{"formula": "SiHCl3 adsorbed on bare Al(111)", "case": "coverage 0.91 per nm², intact", "xc": "r2SCAN+rVV10", "remark": "partly dissociated, with a bond stretched by over 18%; at best metastable, as a reacted form is lower in r2SCAN+rVV10", "work function shift upon adsorption [eV]": 0.62}
{"formula": "Cu(P(CH3)3)Cp adsorbed on Al-terminated θ-CuAl2(001) precovered with 15.9 Al per nm²", "case": "1.83 nm² cell", "xc": "rev-vdW-DF2", "adsorbate-induced work function change [eV]": -0.71, "top harmonic vibrational frequency of the adsorbed species [cm⁻¹]": 3129}
{"formula": "Mo(cyclo[CCHCHCHCH])Cp adsorbed on Mo(111)", "xc": "rev-vdW-DF2", "remark": "an adsorbate's ring lies on the surface, and has nearly left its metal", "adsorption-induced work function change at a coverage of one adsorbate per 1.55 nm² [eV]": -0.45}
{"formula": "adsorbed H atom on F-precovered Ru(0001), F precoverage 11.8 × 10¹⁴ cm⁻²", "case": "surface cell area 1.02 nm²", "xc": "rev-vdW-DF2", "adsorbate-induced work function change [eV]": 0.35}